Task: estimate the r²SCAN+rVV10 result for C12H11N3OS (P-1).
Answer: ΔEf -0.02 eV per atom

Task: estimate the DFT (r2SCAN) result for La2Rh4PdAs3 (P-4m2).
Answer: Pd 4d electron count per atom (filled states) 9.3, occupied Pd 4d band center relative to the Fermi level -2.88 eV, As 4s electron count per atom (filled states) 1.5, occupied As 4s band center relative to the Fermi level -11.92 eV, As 4p electron count per atom (filled states) 3.5 and occupied As 4p band center relative to the Fermi level -4.31 eV

Task: estimate the r²SCAN+rVV10 shifted to the HSE06 gap result for Sn2P2O7 (P-1).
Answer: direct absorption onset at α = 1 μm⁻¹ 4.30 eV, computed absorption onset energy minus bandgap 0.56 eV, direct absorption onset at α = 10 μm⁻¹ 4.82 eV, absorption coefficient at 589 nm from direct transitions 0.00 per μm and limiting efficiency of a 0.5-micrometre-thick solar cell based on the direct absorption spectrum 0.0 %

Q: What does r²SCAN+rVV10 give for Br6 Li2 Sn1 (R-3)?
A: The electron band mass is 2.30 m0.

Task: estimate the r²SCAN+U result for Mn1 O4 Rb3 (C2).
Answer: Rb 4p electron count per atom (filled states) 5.9, centroid of the occupied Rb 4p PDOS (E_VBM = 0) -10.72 eV, Mn 3d electron count per atom (filled states) 4.8, centroid of the occupied Mn 3d PDOS (E_VBM = 0) -4.21 eV, O 2p electron count per atom (filled states) 5.0 and centroid of the occupied O 2p PDOS (E_VBM = 0) -2.68 eV

Task: estimate the DFT (r2SCAN) result for Fe1 Ga1 Mn1 Nb1 (F-43m).
Answer: elastic stiffness C11 171 GPa, elastic stiffness C12 132 GPa and elastic stiffness C44 104 GPa

Q: What does r²SCAN+rVV10 give for Ca2 La1 Si2 Zn2 (R-3m)?
A: The nearest-neighbour Zn–Si distance is 2.40 Å, the nearest-neighbour Ca–Zn distance is 3.16 Å and the nearest-neighbour La–Si distance is 3.24 Å.

Q: What does DFT (r2SCAN) give for S2 Se1 Y4 (R-3m)?
A: The incompressibility is 77 GPa.